First-principles data

compound; space group; system; method; ionization potential [eV]
ordered Mg0.5Zn0.5O; P4/mmm; (110) slab, film thickness 8.6 Å; HSE06; 5.64
Bi2Te3; -; sheet; PBE; 5.43
3C-SiC; F-43m; (110) slab, d_slab = 9.2 Å, hydrogen termination; PBE; 5.09
ordered AlP0.5As0.5; R3m; (11-20) slab, film thickness 7.9 Å; PBE+D3(BJ); 5.37
GaN; -; film with its surfaces parallel to the (10-10) planes, thickness: approx. 8 Å; TPSS; 5.60
Ge3SSeTe; Cm; (010) slab, film thickness 8.0 Å; RPBE; 4.88
cotunnite (PbCl2); Pnma; (100) slab, film thickness 15.1 Å; PBEsol; 5.72
In2Te5; I4/m; (100) slab, film thickness 8.0 Å; PBEsol; 5.37